* (101) surface of α-cristobalite SiO₂ with a single-silanol density of 4.9 nm⁻², etch step (*O)3Si(CH3) + Cl(g) → (*O)3Si(CH2•) + HCl(g) (Cl• taking H), 1.63 nm² surface cell: RPBE//r²SCAN+rVV10 (remark: r2SCAN+rVV10 missed its lab check on barriers; semilocal DFT tends to lower or remove radicals' barriers; without the halogen atom's spin-orbit coupling) ΔETS vs. isolated reactants -0.05 eV
* Zn:ZrO₂ in the antipolar Pbca phase, 3.12 cation% Zn, with compensating V_O on 1.56% of O sites, in-plane lattice fixed to the polar phase's (111) plane at 0% biaxial strain, most stable orientation of this phase, one Zr₃₁ZnO₆₃ special quasirandom structure: r²SCAN (remark: not checked against measurements) pseudocubic lattice parameter, shortest axis 5.056 Å, middle pseudocubic lattice parameter 5.108 Å, long-axis lattice parameter of the pseudocubic cell 5.278 Å
* threefold-coordinated Si atom (O_3≡Si•) near the interface of SiO₂ on Si(001) (model 2), 2.6 Å into the amorphous SiO2 from interface 1, total charge 0, reaction: Si• + H2O → Si-OH + H: LC-ωPBE (remark: one path at one site in one model; the bonds that change differ from those named; the products have a lower arrangement; not checked against measurements) activation energy of the reverse reaction 1.26 eV
* BaZrO₃ in the perovskite structure with 1 Al and 1 F substituting for Zr and O, respectively, per 8 f.u., lowest-energy config. found, stress = 0, SG P4, pseudocubic a ≤ b ≤ c: DFT-LDA (remark: the same calculation in r2SCAN+rVV10 missed its lab check; its symmetry isn't settled) polar soft-mode frequency ωSM along a 117 cm-1, soft TO mode frequency for E ∥ b 117 cm-1, frequency of the c-polarised soft phonon 105 cm-1, soft-mode fraction of the ionic dielectric constant along a 0.16, fractional soft-mode contribution to ε_ion along b 0.16, soft-mode fraction of the ionic dielectric constant along c 0.25
* bare tetragonal SrTiO3(001), TiO2-ended, ordered monolayer of the amine C12H27N (R-NH2 → RNH2*, R = dodecyl), 3.3 × 10¹⁴ molecules/cm², 1 per cell: BEEF-vdW on rev-vdW-DF2 geometries (remark: this kind of calculation missed its lab check; such changes were mostly too negative) work function shift relative to the uncoated surface, from the vacuum potential step in the absence of band bending -2.25 eV
* Ta monomer at an A step (square microfacet) on Ni(111): transition-state theory on RPBE (remark: the same calculation in r2SCAN+rVV10 missed its lab check on barriers; the adatom is metastable, as it's lower once it enters or rearranges the surface; the prefactor is assumed, and may be tenfold off; only a scale, as the barrier is under 3 kT) rate constant k(25 °C) per path for descent of the step by the exchange mechanism 1.7e+12 s⁻¹, rate constant k(100 °C) per path for descent of the step by the exchange mechanism 1.8e+12 s⁻¹, rate constant k(250 °C) per path for descent of the step by the exchange mechanism 2e+12 s⁻¹, rate constant k(400 °C) per path for descent of the step by the exchange mechanism 2.1e+12 s⁻¹
* hydroxylated monoclinic-phase HfO₂(1̄11) at 2.3 terminal plus 2.3 bridging OH per nm², reaction O-H* + AsCl3 → O-AsCl2* + HCl (first ligand exchange), 1.31 nm² supercell: r²SCAN+rVV10 (remark: the reference surface relaxed to a lower form; the surface rearranged as it relaxed) final length of the As-O bond formed in the reaction 1.72 Å
* clean Si(100)-p(2×2) surface with asymmetric dimers, Cl atom (in ClMoO2; bonded to Mo) of reacted MoO2Cl2 (split into ClMoO2 (on Si) and Cl (on Si)), surface concentration Γ = 0.85 nm⁻²: r²SCAN+rVV10 (remark: other products may be lower) internuclear distance of the chlorine-molybdenum bond 2.25 Å, z − z(top heavy atom of the adsorbate-free surface) 3.3 Å